First-principles data

When a neutral Al monovacancy (VAl) in ordered Ga0.5Al0.5N in P3m1 (calculated in a cell of 36 atoms) is calculated with DFT (PBE), the maximum spin magnetic moment on a single atom is 0.657 Bohr magnetons.